With r2SCAN+rVV10, we obtain for InMe3 adsorbed on bare anatase TiO2(001) (coverage 0.78 per nm², intact) (remark: partly dissociated, with a bond stretched by over 18%; the real surface's reconstruction is left out; the surface is metastable, as it has a lower form; at best metastable, as a reacted form is lower in r2SCAN+rVV10; a bond of the surface opens) an E_def(surface) of 1.30 eV, an energy cost of distorting the adsorbate from its free geometry to its adsorbed geometry of 1.96 eV, an adsorbate-slab interaction energy, excluding deformation energies of -5.16 eV and a ΔEc,nl on adsorption (nonlocal dispersion term) of -0.29 eV. With HSE06-D3//r2SCAN+rVV10, we obtain for the H2/wurtzite ZnO(10-10) adsorption system, fluorinated surface with 11.9 fluorine atoms/nm² (coverage 0.75 per nm², intact) (remark: not checked against measurements; the surface is metastable, as it has a lower form) an adsorbate binding energy Eb (more negative = stronger binding) of -0.10 eV. Calculations on gaseous MnCp(CO)(CNMe) (name: carbonyl(cyclopentadienyl)(methyl isocyanide)manganese) with binary-encounter-Bethe (BEB) theory on G0W0 levels//ωB97X-D3(BJ) (remark: not checked against measurements; a ground state's spin is unsure) yield a total EI cross section (8 eV) of 0.494 Å², a total EI cross section (10 eV) of 1.55 Å², a total EI cross section (12 eV) of 2.73 Å², a total EI cross section (15 eV) of 5.35 Å², a total EI cross section (20 eV) of 10.7 Å² and a total EI cross section (30 eV) of 18.8 Å². With r2SCAN+rVV10, we obtain for adsorbed methanol (MeOH) on the bare (100) facet of TiC (coverage 0.82 per nm², intact) a net atoms-in-molecules (Bader) charge on the adsorbate of -0.01 e and an adsorbate-induced work function change of -0.54 eV.